Simulation summary

Formula, Symmetry, Theory, Result
Sr2PdAuGa4, Amm2, r2SCAN, interband ε2 (0.5 eV) 61; interband ε2 (0.75 eV) 42; interband ε2 (1 eV) 31; interband ε2 (1.25 eV) 26; interband ε2 (1.5 eV) 20; interband ε2 (2 eV) 10
Nb14TaGe, "P4/mmm, No. 123", r2SCAN, mean interband ε2 from 800 to 2500 nm 51
RaLaBr4, C2/c, r2SCAN+rVV10, interband ε2 (3 eV) 0.15; interband ε2 (5 eV) 0.13
MoF4, "Fmmm, No. 69", HSE06, calculated band gap 2.0 eV
Zr3Cu3Al2, P-62m, r2SCAN, interband ε2 (0.5 eV) 56; interband ε2 (0.75 eV) 45; interband ε2 (1 eV) 35; interband ε2 (1.25 eV) 25; interband ε2 (1.5 eV) 21; interband ε2 (2 eV) 21
Ni4Si, "I4/m, No. 87", r2SCAN, field gradient Vzz (Ni) 2.42 ×10²¹ V/m²; field gradient's asymmetry (Ni) 0.94; quadrupole coupling size (Ni) 9.49 MHz; highest NQR line (Ni) 5.39 MHz; field gradient Vzz (Si) 0.39 ×10²¹ V/m²; field gradient's asymmetry (Si) 0.00
Ta3HfMg4N8, "R-3m, No. 166", r2SCAN, shear modulus 161 GPa; Young's modulus 390 GPa; Poisson ratio 0.21; density 9.15 g/cm³; hydrostatic bulk modulus 224 GPa; universal anisotropy index 0.20
MnNiSe2, "P-3m1, No. 164", HSE06, calculated least direct gap 1.70 eV
Zn5Cu6Ti, "Cmmm, No. 65", r2SCAN, width of hyperbolic range 0.00 eV; mean interband ε2 from 800 to 2500 nm 44
MgAu2, Cmcm, r2SCAN, states at Fermi level with spin-orbit coupling 0.25 per eV per atom
Pt2Au7, P-62m, r2SCAN, plasma frequency 6.42 eV; rms Fermi velocity 8.69 ×10⁵ m/s; resistivity times mean free path 10.7 ×10⁻¹⁶ Ω m²; lowest plasma frequency 6.03 eV; highest plasma frequency 7.14 eV; resistivity times mean free path along best axis 8.21 ×10⁻¹⁶ Ω m²
C4H8ClCuOS, "P21/c, No. 14", r2SCAN+rVV10, bulk over shear modulus 1.74; longitudinal sound speed 3.78 km/s; transverse sound speed 2.16 km/s; mean sound speed 2.40 km/s; Debye temperature 332 K; minimum lattice thermal conductivity 0.98 W/(m K)
In3Ni5, "Cmmm, No. 65", r2SCAN, bulk modulus 150 GPa
Ga7Co2Mg3, "C2/c, No. 15", r2SCAN, nearest neighbours (Co–Ga) 2.36 Å; nearest neighbours (Mg–Co) 2.62 Å
Al4Ga2Zn, "P21/m, No. 11", r2SCAN, states at the Fermi level 0.37 per eV per atom
Ti6GeSi2, "P-62m, No. 189", r2SCAN, nearest neighbours (Ti–Ge) 2.51 Å; nearest neighbours (Ti–Si) 2.57 Å